crystal & symmetry & system & method & remark & result \\
\hline
discandium carbide & P$\bar{3}$m1 & Zr$_\text{Sc}$, 1 out of 18 & SG4 & - & density of states within about 0.4 eV of the Fermi level 0.826 states/eV per atom \\
As1 Se3 Y4 & Pm$\bar{3}$m & neutral Va$_\text{As}$, periodic cell with 32 atoms & r2SCAN+D3(BJ) & - & density of states within about 0.4 eV of the Fermi level 0.470 states/eV per atom \\
magnesium vanadium nitride Mg$_{4}$VN$_{4}$ & P$\bar{4}$3m & - & PBEsol & - & density of states within about 0.4 eV of the Fermi level 0.338 states/eV per atom; spin polarisation near the Fermi level 84.29 %; shear modulus (Hill average) 78.34 GPa; Young's modulus (Hill average) 196.5 GPa; elastic constant C11 248.0 GPa; elastic constant C12 75.83 GPa \\
intermetallic ZrCuAl$_{2}$ & C2/m & neutral Va$_\text{Zr}$ (20-fold site), periodic cell with 36 atoms & HSE06 & - & density of states within about 0.4 eV of the Fermi level 0.255 states/eV per atom \\
iron silicide Fe$_{11}$Si & C2/m & - & r²SCAN & - & density of states within about 0.4 eV of the Fermi level 0.586 states/eV per atom; spin polarisation near the Fermi level -40.44 %; largest spin moment on one atom 2.805 μB \\
Nb10Mo & C2/m & - & PBEsol & - & density of states within about 0.4 eV of the Fermi level 1.265 states/eV per atom \\
Zr3SiO & Cmcm & Pb substituting for Zr (site 2 of 2), 5.56% Pb & r2SCAN+rVV10 & - & density of states within about 0.4 eV of the Fermi level 0.431 states/eV per atom \\
tin germanide Sn$_{3}$Ge$_{13}$ & Cm & neutral Va$_\text{Sn}$ (site 1 of 3), periodic cell with 48 atoms & LDA & - & density of states within about 0.4 eV of the Fermi level 0.161 states/eV per atom \\
intermetallic Sc$_{2}$ZrGa$_{9}$ & P4/mmm & neutral B$_\text{i}$, periodic cell with 48 atoms & HSE06 & - & density of states within about 0.4 eV of the Fermi level 0.309 states/eV per atom \\
L12 TiPd3 & Pm-3m & - & HSE06 & doubtful: the average over energy may be far from the value at the Fermi level itself, and can even change the other way & density of states within about 0.4 eV of the Fermi level 0.547 states/eV per atom \\
Hf4Cr2CN5 & P-3m1 & neutral C interstitial, 48-atom cell & r2SCAN-L & doubtful & density of states within about 0.4 eV of the Fermi level 0.271 states/eV per atom; spin polarisation near the Fermi level -28.94 %; net spin moment of the cell 13.9 μB; largest spin moment on one atom 2.388 μB \\
D022 VPd$_{3}$ & I4/mmm & Fe$_\text{V}$, 1 out of 8 & r²SCAN & - & density of states within about 0.4 eV of the Fermi level 0.870 states/eV per atom; spin polarisation near the Fermi level 30.92 %; largest spin moment on one atom 3.567 μB \\
C3 N2 Zr5 & R$\bar{3}$m & neutral Va$_\text{N}$, periodic cell with 40 atoms & HISS & - & density of states within about 0.4 eV of the Fermi level 0.166 states/eV per atom \\
Pd3S & Cmcm & Cd substituting for Pd (10-fold site), 1 in 24 & r²SCAN & - & density of states within about 0.4 eV of the Fermi level 0.485 states/eV per atom \\
intermetallic Hf$_{2}$Zr$_{2}$Al$_{3}$ & Cmmm & neutral C$_\text{i}$, periodic cell with 28 atoms & vdW-DF3-opt1 & - & density of states within about 0.4 eV of the Fermi level 0.617 states/eV per atom \\
lithium uranium iron phosphide LiUFe$_{4}$P$_{4}$ & Cmmm & - & PBEsol & - & density of states within about 0.4 eV of the Fermi level 0.880 states/eV per atom; energy of mixing from UFe2P2 and LiFe2P2 in the I4/mmm structure -8.465 meV/atom; shear modulus (Hill average) 102.8 GPa; Young's modulus (Hill average) 261.0 GPa; highest zone-centre vibration of the computed cell 480.1 cm⁻¹; Poisson's ratio (Hill average) 0.270 \\
intermetallic Sc$_{3}$NiZn$_{2}$ & P2/m & - & r2SCAN+rVV10 & - & density of states within about 0.4 eV of the Fermi level 0.660 states/eV per atom \\
intermetallic Pd$_{2}$Bi & P$\bar{6}$2m & Ag$_\text{Pd}$ (13-fold site), 1 out of 18 & HSE06 & - & density of states within about 0.4 eV of the Fermi level 0.409 states/eV per atom \\
NbV2Cr21 & C2/m & - & HSE06 & - & density of states within about 0.4 eV of the Fermi level 0.408 states/eV per atom; energy of mixing from VCr7 and NbCr7 in the P4/mmm structure 3.453 meV/atom \\
lanthanum nickel oxide LaNiO$_{3}$ & Imma & Zn$_\text{Ni}$, 1 out of 8 & BEEF-vdW & - & density of states within about 0.4 eV of the Fermi level 0.241 states/eV per atom; spin polarisation near the Fermi level -13.23 % \\
intermetallic Ta$_{3}$Cu$_{2}$ & I4/mmm & neutral Va$_\text{Cu}$, periodic cell with 25 atoms & LDA & - & density of states within about 0.4 eV of the Fermi level 0.607 states/eV per atom \\
A15 Nb$_{3}$Ir & - & Pt$_\text{Ir}$, x_Pt = 12.5% & r²SCAN & - & density of states within about 0.4 eV of the Fermi level 0.733 states/eV per atom \\
BaAuSn3 & I4mm & In substituting for Au, 1 in 5 & r2SCAN+SOC & - & density of states within about 0.4 eV of the Fermi level 0.317 states/eV per atom \\
intermetallic TaRu$_{6}$Al$_{5}$ & Cmmm & neutral Va$_\text{Ru}$ (next to 7 Al, 6 Ru and 1 Ta), periodic cell with 36 atoms & HSE06 & - & density of states within about 0.4 eV of the Fermi level 0.439 states/eV per atom \\